Computed values

Within r2SCAN ΔSCF on r2SCAN+rVV10 geometries, a surface Ru atom (bonded to 6 Al and 4 Ru, and to C of the adsorbate; 0.1 Å above the adsorbate-free surface's top heavy atom; one of 2 alike) beside reacted Co(CO)3(NO) (split into C2CoNO3 (on Al and Ru) and CO (on Ru)) on bare RuAl (110) substrate (adsorbate coverage of 1.00 per nm²) (remark: its lab check passed, but had no case like this; other products may be lower) is found to have a core-level Ru 3d5/2 binding-energy shift (relative to the substrate's own line) of 0.39 eV, an initial-state part of the Ru 3d5/2 shift (relative to the substrate's own line) of 0.38 eV and a final-state (screening) part of the Ru 3d5/2 shift (relative to the substrate's own line) of 0.01 eV.